| Crystal | Symmetry | Case | Functional | Remark | Result | experiment |
|---|---|---|---|---|---|---|
| Cd4MgSeTe4 | Cm, monoclinic | - | HSE | - | computed widest gap near the Fermi level 1.711 eV; computed gap between filled and empty levels 1.711 eV | - |
| AlGa3Se3S | P3m1, trigonal | Te atom occupying a Se lattice site (site 6 of 6), 1 in 18 | DFT-LDA | - | computed widest gap near the Fermi level 0.999 eV; computed gap between filled and empty levels 0.999 eV | - |
| ScAlO3 perovskite | Pnma | Lu substituting for Sc, 25% Lu | HSE | - | computed widest gap near the Fermi level 6.511 eV; computed gap between filled and empty levels 6.511 eV | - |
| VSbO5 | C2/c | neutral Sb-on-V antisite, 28-atom cell | GGA-PBEsol | - | computed widest gap near the Fermi level 2.095 eV; computed gap between filled and empty levels 2.095 eV | - |
| B-niobium pentoxide | C2/c, monoclinic | H atom occupying an O lattice site (next to 3 Nb), 1 in 20 | HSE | - | computed widest gap near the Fermi level 2.651 eV; computed gap between filled and empty levels 1.190 eV; net spin moment of the cell 1 μB; largest spin moment on one atom 0.410 μB | undoped Nb2O5 (orthorhombic, Pbam): band gap = 3.5 eV |
| monazite-type CaSO4 | P21/c | Se substituting for S, 1 in 4 | GGA-PBEsol | - | computed widest gap near the Fermi level 4.269 eV; computed gap between filled and empty levels 4.269 eV | - |
| Sn11InO6F6Br6 | P1, triclinic | - | HSE | doubtful | computed widest gap near the Fermi level 1.139 eV | - |
| Si2CN4 | Aea2 | Ir substituting for Si, 12.5% Ir | HSE | - | computed widest gap near the Fermi level 1.684 eV; computed gap between filled and empty levels 1.684 eV; net spin moment of the cell 1 μB; largest spin moment on one atom 0.426 μB | - |